DFT results

Task: estimate the r²SCAN result for Cu2MgV2O8 (P2_1/c).
Answer: effective mass of holes at an angle of 10° to [10−1] 7.9 mₑ, effective mass of holes at an angle of 22° to [101] 12 mₑ and hole eff. mass (b direction) 14 mₑ

Task: estimate the r2SCAN+rVV10 result for KCaP (P4/nmm).
Answer: hole effective mass in the ab plane 3.3 mₑ and hole eff. mass (c direction) 2.9 mₑ

Task: estimate the r2SCAN+U result for ZnFeO3 (P-1).
Answer: effective mass of holes at an angle of 17° to [1−1−1] 2.3 mₑ, effective mass of holes at an angle of 16° to [110] 6.1 mₑ and effective mass of holes at an angle of 23° to [01−1] 7.5 mₑ

Task: estimate the r²SCAN result for TlFeNpO6 (P-31c).
Answer: hole effective mass in the ab plane 22 mₑ and hole eff. mass (c direction) 22 mₑ

Q: What does r²SCAN give for Cu17Mg7O24 (Pmm2)?
A: The hole eff. mass (c direction) is 1.5 mₑ, the effective mass of holes in the a direction is 2.0 mₑ and the hole eff. mass (b direction) is 5.0 mₑ.

Task: estimate the r²SCAN result for BiOF (Pbcm).
Answer: effective mass of holes in the a direction 1.6 mₑ, hole eff. mass (b direction) 5.6 mₑ and hole eff. mass (c direction) 5.8 mₑ

Task: estimate the r2SCAN+rVV10 result for ZnBr2·2H2O (Immm).
Answer: effective mass of holes in the a direction 1.4 mₑ, hole eff. mass (b direction) 15 mₑ and hole eff. mass (c direction) 16 mₑ

Q: What does r2SCAN+rVV10 give for C20H10N4O4 (Cmce)?
A: The hole eff. mass (b direction) is 5.1 mₑ.

Task: estimate the r²SCAN result for LaInOSe2 (Aem2).
Answer: hole eff. mass (b direction) 0.89 mₑ, hole eff. mass (c direction) 0.97 mₑ and effective mass of holes in the a direction 5.3 mₑ

Q: What does r2SCAN+rVV10 give for BaMgSe2 (Pnma)?
A: The effective mass of holes in the a direction is 0.23 mₑ, the hole eff. mass (b direction) is 2.3 mₑ and the hole eff. mass (c direction) is 23 mₑ.

Task: estimate the r2SCAN+rVV10 result for Gd2Sc2BI5 (C2/m).
Answer: hole eff. mass (b direction) 0.56 mₑ, hole eff. mass (c direction) 1.6 mₑ and mh* (⊥ bc plane) 16 mₑ

Task: estimate the r2SCAN+rVV10 result for C14H14Zr (Cc).
Answer: effective mass of holes along c* 14 mₑ

Q: What does r2SCAN+rVV10 give for GeSi2As3 (C2/m)?
A: The effective mass of holes in the a direction is 0.26 mₑ, the hole eff. mass (b direction) is 0.75 mₑ and the effective mass of holes along c* is 14 mₑ.

Q: What does r2SCAN+rVV10 give for BaSrTeS (R3m)?
A: The hole effective mass in the ab plane is 0.67 mₑ and the hole eff. mass (c direction) is 1.3 mₑ.

Q: What does r²SCAN give for BiCuW2O8 (P-1)?
A: The effective mass of holes at 17° to the b-axis is 2.8 mₑ, the valence-band hole effective mass at an angle of 16° to the reciprocal axis a* is 4.5 mₑ and the effective mass of holes at 8° to the ab-plane normal is 26 mₑ.

Q: What does r2SCAN+U give for BiNiAtO6 (P-31c)?
A: The hole effective mass in the ab plane is 0.81 mₑ and the hole eff. mass (c direction) is 0.83 mₑ.

Task: estimate the r2SCAN+U result for CoSn(PO4)2 (P21/m).
Answer: valence-band hole effective mass at an angle of 8° to the reciprocal axis a* 4.3 mₑ and mh at 8° to [001] 18 mₑ

Task: estimate the r2SCAN+rVV10 result for Na2CuBr4 (C2/m).
Answer: hole eff. mass (b direction) 2.8 mₑ, hole effective mass at 5° from the a axis 3.7 mₑ and effective mass of holes at 5° to the ab-plane normal 12 mₑ

Task: estimate the r2SCAN+rVV10 result for C17H15NO5 (P-1).
Answer: hole effective mass at 5° from the a axis 8.3 mₑ and mh at 12° to [001] 48 mₑ

Task: estimate the r²SCAN result for LiBaBiS3 (Pnma).
Answer: effective mass of holes in the a direction 0.32 mₑ, hole eff. mass (c direction) 0.58 mₑ and hole eff. mass (b direction) 0.71 mₑ

Q: What does r2SCAN+U give for Sc2AlVO6 (R3)?
A: The hole effective mass in the ab plane is 14 mₑ and the hole eff. mass (c direction) is 13 mₑ.

Task: estimate the r2SCAN+rVV10 result for Cs3Sm2BiTe6 (C2/m).
Answer: hole eff. mass (b direction) 1.3 mₑ, hole effective mass at 2° from the a axis 1.4 mₑ and effective mass of holes at 2° to the ab-plane normal 4.5 mₑ

Task: estimate the r²SCAN result for NaAg(NO3)2 (C2/c).
Answer: hole eff. mass (b direction) 6.1 mₑ and effective mass of holes in the a direction 7.5 mₑ

Q: What does r2SCAN+rVV10 give for RbLaSiTe4 (P21/m)?
A: The hole eff. mass (b direction) is 0.21 mₑ, the hole effective mass at 5° from the a axis is 1.9 mₑ and the effective mass of holes at 5° to the ab-plane normal is 3.1 mₑ.

Q: What does r2SCAN+rVV10 give for BaYAgTe3 (P21/m)?
A: The hole eff. mass (b direction) is 0.26 mₑ, the valence-band hole effective mass at an angle of 18° to the reciprocal axis a* is 1.0 mₑ and the mh at 18° to [001] is 2.9 mₑ.

Q: What does r2SCAN+rVV10 give for CsLaGe2Br8 (P-1)?
A: The effective mass of holes at an angle of 16° to [111] is 1.6 mₑ, the effective mass of holes at an angle of 9° to [01−1] is 2.4 mₑ and the valence-band hole effective mass at an angle of 28° to the reciprocal axis a* is 4.2 mₑ.

Task: estimate the r²SCAN result for NaAgPdCl6 (P4_2nm).
Answer: hole effective mass in the ab plane 3.9 mₑ and hole eff. mass (c direction) 5.9 mₑ

Task: estimate the r²SCAN result for MgB7 (Imma).
Answer: hole eff. mass (b direction) 0.71 mₑ, effective mass of holes in the a direction 1.1 mₑ and hole eff. mass (c direction) 1.8 mₑ

Task: estimate the r²SCAN result for K2ZnPb (Cmcm).
Answer: effective mass of holes in the a direction 0.56 mₑ, hole eff. mass (c direction) 0.72 mₑ and hole eff. mass (b direction) 2.2 mₑ

Task: estimate the r²SCAN result for Rb2OsF6 (I4/mmm).
Answer: hole effective mass in the ab plane 12 mₑ

Q: What does r2SCAN+U give for AcMoO3 (Imma)?
A: The effective mass of holes in the a direction is 2.7 mₑ, the hole eff. mass (c direction) is 4.6 mₑ and the hole eff. mass (b direction) is 5.9 mₑ.

Q: What does r²SCAN give for LaAg(SeO4)2 (P-3m1)?
A: The hole effective mass in the ab plane is 7.6 mₑ.